Calculated properties

clean molybdenum (110) versus OH-terminated amorphous SiO2 (4.1 OH/nm²), initial uptake of MoCl5 after the inhibitor tris(dimethylamino)(methyl)silane (100 Pa; a full layer wherever it stays), precursor at 10 Pa / transition-state theory on optB88-vdW//r²SCAN+rVV10 (no better than guessing on published processes) (remark: r2SCAN+rVV10 missed its lab check on sticking probabilities; first steps on ideal surfaces, not a film's selectivity; one patch of a glass that a learned potential made; the limits are for a further step that takes 1 s or no time; the slab has a lower form; this approach missed its lab check on selectivity; uptake on Mo(110) may be too high; uptake on SiO2 is rough) / lower limit of log10 of the uptake rate on Mo(110) over that on SiO2 (400 °C): 0.6 / upper limit of log10 of the uptake rate on Mo(110) over that on SiO2 (400 °C): 2.5
AlN(10-10), with one F on each top Al and one H on each top N, after adsorbing 1.1 HF per nm², removal of one surface atom as NH3(g), 0.93 nm² cell / RPBE//r²SCAN+rVV10 (remark: not checked against measurements; an upper bound) / removal energy (at the easiest site found, with any ligands taken from the surface): 1.72 eV
C2H5* → CH3CH* + H* on the Si-terminated TaSi2(10-12) surface / rev-vdW-DF2 (remark: this method missed its lab check) / activation barrier from the adsorbed reactant: 0.75 eV
formation of the RhCl⁺/F⁻ ion pair in electron collisions with free RhFCl molecules / B2GP-PLYP-D3(BJ)//ωB97X-D3(BJ) (remark: not checked against measurements) / thermochemical threshold energy at 0 K: 9.59 eV
anion dissociation (SF4Cl⁻ → SF4⁻ + Cl, gas phase) / ωB97M-V//ωB97X-D3(BJ) (remark: not checked against measurements) / dissociation energy at 0 K: 3.05 eV
gaseous Ru(MeCp)(dmpd)⁻, doublet, rearranged, anion of: (2,4-dimethylpentadienyl)(methylcyclopentadienyl)ruthenium / ωB97X-D3(BJ) (remark: the ion is at best metastable) / shortest Ru-C distance: 2.048 Å
bare C54-TiSi2(001), reaction HfCp2Cl2 → Hf(C5H5)2Cl* + Cl* (HfCp2Cl2 = dichlorobis(cyclopentadienyl)hafnium), 1.57 nm² cell, gas at 10 Pa / transition-state theory on rev-vdW-DF2//r²SCAN+rVV10 (remark: this method missed its lab check on sticking probabilities; the adsorbed molecule has a nearly broken bond; the slab has a lower form; with estimated vibrations) / log10 of the rate constant of the reaction from the adsorbed state in s⁻¹ (250 °C): 7.3
bulk Cu [Fm-3m], etch reaction Cu(s) + HCl(g) + CNCH3(g) → CuCl(CNCH3)(g) + 0.5 H2(g) / RPBE//r²SCAN+rVV10 (remark: only r2SCAN+rVV10 has a lab check's verdict) / overall reaction energy per atom removed: -0.72 eV
otherwise H-saturated Si(001)(2×1), reaction GeH3* + H* → GeH2* + H2(g) (elimination from an adsorbed fragment; the group's H leaves with the other site's H) at neighbouring atoms of two dimers in one row (Si-GeH3 and Si-H), 2.36 nm² cell / transition-state theory on r²SCAN+rVV10 (remark: not checked against measurements) / log10 of the rate constant of crossing the barrier in s⁻¹ (400 °C): -7.6 / log10 of the rate constant of crossing the barrier in s⁻¹ (600 °C): -2.8 / log10 of the rate constant of crossing the barrier in s⁻¹ (800 °C): 0.1 / log10 of the rate constant of crossing the barrier in s⁻¹ (1000 °C): 2.2
gas-phase reaction Zr(NMe2)3(hmds) → Zr(NMe2)3 + hmds, hmds: bis(trimethylsilyl)amido / PBE0-D3(BJ) / Zr-N distance to the leaving ligand in the reactant: 2.090 Å / total Wiberg-Mayer bond order to the leaving ligand: 0.85 / relaxed force constant of the bond that breaks: 227 N/m / Bader charge on the leaving ligand in the reactant: -0.65 e / electronic dissociation energy to unrelaxed fragments: 500 kJ/mol
the gas-phase dissociative ionization e⁻ + TeCl(NCO) → Te(NCO) + Cl⁺ + 2 e⁻ / r²SCAN-D4//ωB97X-D3(BJ) (remark: not checked against measurements) / thermochemical threshold energy at 0 K: 15.59 eV
neutral F atom interacting with a neutral Au atom in vacuum, lowest electronic state found, relative to the separate atoms / scalar-relativistic CCSD(T) (remark: not checked against measurements) / interaction energy (0.6 Å apart): 586.4 eV / interaction energy (0.7 Å apart): 334.9 eV / interaction energy (0.8 Å apart): 198.9 eV / interaction energy (0.9 Å apart): 120.5 eV / interaction energy (1 Å apart): 72.77 eV / interaction energy (1.1 Å apart): 42.90 eV
the reaction N2H4* → NH2NH* + H* on Ru(10-11) / RPBE//rev-vdW-DF2 (remark: not checked against measurements) / reaction energy (each species adsorbed separately): -0.71 eV
Ge–H bond scission by HF2⁻(aq) in the SiGe model cluster GeH2(SiH3)–H, 3 further explicit waters, etchant at 1 mol/L, direct path with no adduct / ωB97M-V/SMD//B3LYP-D4 (remark: this method missed its lab check) / electronic energy of the reactant complex relative to the separated reactants: -18.2 kJ/mol / electronic energy of the transition state relative to the separated reactants (Ge-F forms, Ge-H breaks and H transfer): 83.3 kJ/mol / electronic energy of the product complex relative to the separated reactants: -18.4 kJ/mol
LiSrGe2 [Pnma], r2SCAN structure, axes b < a < c / r²SCAN+SOC / ballistic conductance per area (across the (111) plane): 0.271 ×10¹⁵ S/m²
gas-phase reaction SiH3(NsBu2) + NH3 → SiH2(NH2)(NsBu2) + H2 / transition-state theory on ωB97M-V//PBE0-D3(BJ) (remark: not checked against measurements; the barrier from the reactants' complex may be much higher) / log10 of the rate per molecule in s⁻¹ under 100 Pa of the co-reactant (200 °C): -15.4 / log10 of the rate per molecule in s⁻¹ under 100 Pa of the co-reactant (300 °C): -12.4 / log10 of the rate per molecule in s⁻¹ under 100 Pa of the co-reactant (400 °C): -10.3
gas-phase dissociative ionization e⁻ + BCl2(dmp) → BCl2 + dmp⁺ (rearranged) + 2 e⁻, dmp: 3-dimethylaminopropyl / B2GP-PLYP-D3(BJ)//ωB97X-D3(BJ) (remark: not checked against measurements) / thermochemical threshold energy at 0 K: 10.25 eV
model structure 3 for the SiO2-on-Si(001) system, O atom (bonded to 3 Si at 1.75 to 1.82 Å; 2.1 Å from the defect's centre; 2.1 Å into the Si from the interface) at a regular Si-Si bond with added H (charge +1; 1.1 Å into the Si from the interface) in a stack / hybrid DFT (HSE06) (remark: one small model of the interface; the named bond stays whole, and another breaks) / intrinsic-atomic-orbital (IAO) charge of O (ground state): -0.80 e
clean TiN(100), reaction RuCp2 → C10H9Ru* + H* (by C-H scission, on the surface's metal atoms; RuCp2 = bis(cyclopentadienyl)ruthenium) at a full inhibitor layer of ethanol (bound by EtOH → C2H5O* + ½ H2; 6.7 per nm²), 1.78 nm² cell, gas at 10 Pa / transition-state theory on rev-vdW-DF2//r²SCAN+rVV10 (remark: not checked against measurements; from a constrained structure, not a true saddle; with estimated vibrations) / Arrhenius activation energy of the reaction from the adsorbed state (250 °C): 3.21 eV / log10 of the rate constant of the reaction from the adsorbed state in s⁻¹ (250 °C): -18.1 / log10 of the reaction probability per collision (250 °C): -31.6
amorphous In-Ga-Zn-O (In:Ga:Zn = 1:1:4), O atom (bonded to 1 Ga and 3 Zn; 2.92 Å from the defect) at an O vacancy holding one H (charge -1; as H on metal; the missing O was bonded to 1 Ga and 2 Zn; nearest metals Zn at 1.6 Å, Zn at 1.7 Å, Zn at 2.1 Å, Zn at 2.2 Å and Zn at 3.3 Å) / DFT (r2SCAN) (remark: such values missed their lab check; a learned potential made the glass; it may ionize in a larger cell; metals trap two of the electrons, and in HSE06 such forms are almost never as stable as charge +1; includes a lasting rearrangement of the glass) / quadrupole coupling C_Q of ¹⁷O: -2.55 MHz / field-gradient asymmetry η: 0.75
OH-terminated amorphous SiO2 (4.1 OH nm⁻²), tricarbonyl(2,3-dimethylbutadiene)ruthenium adsorbed on a full inhibitor layer of butylphosphonic acid (bound by BuPO3H2 + OH* → PC4H10O3* + H2O; 3.4 per nm²), 1.45 nm² cell / r²SCAN+rVV10 (remark: one patch of a glass that a learned potential made; the slab has a lower form) / shortest distance from the molecule's H to an inhibitor's O: 2.50 Å / height of the precursor's Ru above the undisturbed layer's top heavy atom: 0.5 Å / net Bader charge of the adsorbed molecule: 0.00 e
bond scission in a free BH(NH3) molecule to form BH and NH3 / ωB97M-V//ωB97X-D3(BJ) (remark: not checked against measurements; a ground state's spin is unsure) / bond dissociation energy at 0 K: 0.67 eV
amorphous Si3N4, surface groups: 4.3 NH2/nm² + 4.3 NH/nm², reaction [C7H5O2]* + MoCl5 → Cl* + [C7H5O2]MoCl4 at a full inhibitor layer of benzoic acid (bound by PhCOOH + NH2* → C7H5O2* + NH3; 4.3 per nm²), 1.16 nm² cell / optB88-vdW//r²SCAN+rVV10 (remark: not checked against measurements; from a constrained structure, not a true saddle; its edge-sharing tetrahedra may be unusually reactive; one patch of a glass that a learned potential made; the slab has a lower form) / transition-state energy (relative to the separated reactants): 3.46 eV / activation barrier (from the adsorbed state): 4.28 eV
a-In-Ga-O (cation ratio In:Ga = 1:5), O atom (bonded to 1 In and 2 Ga; 3.50 Å from the defect) at interstitial H (charge -1; as H on metal; nearest metals Ga at 1.6 Å, Ga at 2.0 Å, Ga at 2.4 Å, In at 3.1 Å and Ga at 3.2 Å) / LAK on r²SCAN geometries (remark: such values missed their lab check; a learned potential made the glass; usually not the lowest form at this charge) / quadrupole coupling C_Q of ¹⁷O: 5.65 MHz
near-interfacial nitrogen vacancy in the Al2O3/Al0.25Ga0.75N(0001) system, 1.5 Å into the Al0.25Ga0.75N from interface 1, the Ga face, (0001), of Al0.25Ga0.75N against Al2O3, at a site bonded to 1 Al + 3 Ga / hybrid DFT (HSE06) (remark: one site in one model) / net spin moment (charge state -2): 1 μB / shortest distance across the vacancy, Al-Ga (charge state -2): 2.73 Å / largest Hirshfeld spin of one atom, on Ga (charge state -2): 0.22 μB
the gas-phase oxygen transfer Rh(acac) + N2O → RhO(acac) + N2, acac: acetylacetonate / ωB97M-V//ωB97X-D3(BJ) / Eckart tunneling factor at the highest transition state (100 °C): 1 / Eckart tunneling factor at the highest transition state (200 °C): 1 / Eckart tunneling factor at the highest transition state (300 °C): 1 / Eckart tunneling factor at the highest transition state (400 °C): 1
interstitial H near the interface of HfO2/SiO2 on Si(001), 1.0 Å into the Si from interface 1, the upper (001) face of Si against SiO2, bonded to 2 Si at charge +1, bonded to 1 Si at charge -1 / hybrid DFT (HSE06) (remark: one site in one model) / net spin moment (charge state 0): 1 μB / length of the H atom's shortest bond, to Si (charge state 0): 1.554 Å / intrinsic atomic orbital (IAO) charge of the H atom (charge state 0): -0.18 e / largest Hirshfeld spin of one atom, on Si (charge state 0): 0.27 μB
melt-quenched amorphous InGaZnO4 (quench rate 3 K/ps), Zn atom (bonded to 4 O; to 5 O without the defect; 2.18 Å from the defect) at an O vacancy (charge +2; the missing O was bonded to 1 In, 1 Ga and 2 Zn; nearest metals Zn at 2.1 Å, Zn at 2.2 Å, Ga at 2.2 Å, In at 2.3 Å and Ga at 2.9 Å) / DFT (r2SCAN) (remark: such values missed their lab check; a learned potential made the glass) / quadrupole coupling C_Q of ⁶⁷Zn: -21.3 MHz / field-gradient asymmetry η: 0.63
InF3(01-12), reaction In* + 3 F* + Hacac(g) → In vacancy + InF2(acac)(g) + HF(g) at a top In atom (originally bonded to 6 F), 1.17 nm² cell / ωB97M-V//r²SCAN+rVV10 (remark: r2SCAN+rVV10 missed its lab check on which materials etch) / overall reaction energy per atom removed: 3.89 eV
a shorted capacitor of polar (Pca21) Hf0.5Zr0.5O2 (111) between Ru(0001) electrodes, 4 cation planes thick, ordered alloy, hcp Ru strained to fit the film, abrupt single-domain model, polarization counted from cubic fluorite, at the interface that the polarization points toward / r²SCAN+rVV10 (remark: not checked against measurements) / distance from the film's outermost cations to the electrode's first plane: 2.80 Å / buckling of the electrode's first plane: 0.16 Å / Bader charge of the nearer half of the electrode: -0.80 e/nm² / mean Bader charge of the film's outermost O: -1.27 e / greatest height of the film's O beyond its outermost cations: 0.79 Å
vapor-phase elimination of atomic F from SnH2F2 to give SnH2F / PBE0-D3(BJ)//ωB97X-D3(BJ) (remark: not checked against measurements) / bond dissociation energy at 0 K: 4.89 eV
gaseous InMe2(NHtBu) / PBE0-D3(BJ) / In-C distance (centre to ligand): 2.154 Å / In-N distance (centre to ligand): 2.030 Å / intrinsic atomic orbital charge on the central In: 0.97 e / Bader charge on the central In: 1.33 e